r2SCAN meta-GGA gives the Ni$_{Zr}$[0] defect in InNiSe$_3$Zr (space group Cmcm) (36 atoms/cell) an average DOS within approximately ±0.4 eV of the Fermi level of 0.606 states/eV per atom.